near-interface Si dangling bond backed by three O, SiO$_2$ on Si$_{0.5}$Ge$_{0.5}$(001) strained to Si, 3.6 Å into the amorphous SiO2 from interface 2, total charge 0, reaction: Si-H + NH3 → Si-NH2 + H2 by HSE06 (remark: one path at one site in one model; an end point may not be fully relaxed; the products have a lower arrangement; not checked against measurements) → energy of the final state with respect to the neutral passivated site alone and a free NH$_3$ molecule -0.02 eV